With r²SCAN+rVV10, we obtain for the reaction N-H* + RuCp2 → N-Ru(C5H5)* + CpH (RuCp2 = bis(cyclopentadienyl)ruthenium) on amorphous Si3N4 film surface with NH2 and NH site densities of 4.3 and 4.3 nm⁻², respectively (1.16 nm² surface unit cell) (remark: one patch of a glass that a learned potential made; the slab has a lower form) a Bader partial charge on the reacting N atom in the transition-state structure of -1.59 e, a Bader partial charge on the reacting H atom in the transition-state structure of 0.28 e and a Bader partial charge on the reacting Ru atom in the transition-state structure of 0.78 e.